Calculated properties

1. P63mc BeO(10-10) on Fm-3m Pd(100): r2SCAN+rVV10 (remark: an idealized interface; this method failed its lab check) relaxed-ion inverse interface capacitance -1.1 m²/F, relaxed-ion EOT penalty -0.4 Å
2. Cu (100) covered by Ca(OH)2 (0001): r2SCAN+rVV10 (remark: an idealized interface; this method failed its lab check) relaxed-ion inverse interface capacitance -14.2 m²/F, relaxed-ion EOT penalty -4.9 Å
3. IrO2 (100) covered by MgF2 (100): r2SCAN+rVV10 (remark: an idealized interface; this method failed its lab check) relaxed-ion inverse interface capacitance 2.4 m²/F, relaxed-ion EOT penalty 0.8 Å
4. Al (111) covered by HfO2 (011) (Pbca): r2SCAN+rVV10 (remark: an idealized interface; this method failed its lab check) relaxed-ion inverse interface capacitance 0.1 m²/F, relaxed-ion EOT penalty 0.0 Å
5. WC (10-11) covered by BaF2 (111): r2SCAN+rVV10 (remark: an idealized interface; this method failed its lab check) relaxed-ion inverse interface capacitance -0.6 m²/F, relaxed-ion EOT penalty -0.2 Å
6. Ni (111) covered by Ca(OH)2 (0001): r2SCAN+rVV10 (remark: an idealized interface; this method failed its lab check) relaxed-ion inverse interface capacitance -5.5 m²/F, relaxed-ion EOT penalty -1.9 Å
7. δ-NbN (100) covered by AlN (10-10): r2SCAN+rVV10 (remark: an idealized interface; this method failed its lab check) relaxed-ion inverse interface capacitance -1.3 m²/F, relaxed-ion EOT penalty -0.4 Å
8. F-43m BN(110) on P-6m2 WN(0001): r2SCAN+rVV10 (remark: an idealized interface; this method failed its lab check) relaxed-ion inverse interface capacitance -1.0 m²/F, relaxed-ion EOT penalty -0.3 Å
9. Rh (111) covered by Y2SiO5 (11-1): r2SCAN+rVV10 (remark: an idealized interface; this method failed its lab check) relaxed-ion inverse interface capacitance -0.2 m²/F, relaxed-ion EOT penalty -0.1 Å
10. FeCo (110) covered by ferroelectric orthorhombic HfO2 (110): r2SCAN+rVV10 (remark: an idealized interface; this method failed its lab check) relaxed-ion inverse interface capacitance 0.4 m²/F, relaxed-ion EOT penalty 0.1 Å
11. Ir (100) covered by YScO3 (100): r2SCAN+rVV10 (remark: an idealized interface; this method failed its lab check) relaxed-ion inverse interface capacitance 0.2 m²/F, relaxed-ion EOT penalty 0.1 Å
12. 1L-WS2 covered by trigonal GeO2 (10-10): r2SCAN+rVV10 (remark: an idealized interface; this method failed its lab check) relaxed-ion inverse interface capacitance 8.2 m²/F, relaxed-ion EOT penalty 2.8 Å